Simulation summary

HSE06 run on interstitial O near the interface of Al2O3 on 4H-SiC(0001), 0.4 Å into the amorphous Al2O3 from interface 2, the C face, (000-1), of 4H-SiC against Al2O3, bonded to 3 Si at charge +2, bonded to 2 Al + 1 C at charge -2 (remark: one site in one model; shallow levels aren't counted; includes a wider rearrangement of the stack; the defect moves or rebonds away from this site; its depth differs with its charge) finished: stable charge with the Fermi level at the VBM of 4H-SiC = 2 e, stable charge with the Fermi level at the CBM of 4H-SiC = -2 e
HISS run on an O vacancy with added N near the interface of nitrided SiO2 on the polar faces of 4H-SiC, 0.9 Å into the amorphous SiO2 from interface 1, the Si face, (0001), of 4H-SiC against nitrided SiO2 (remark: one site in one model; shallow levels aren't counted; its rebonding leaves an atom further out short of a bond) finished: stable charge with the Fermi level at the VBM of 4H-SiC = 1 e, stable charge with the Fermi level at the CBM of 4H-SiC = -1 e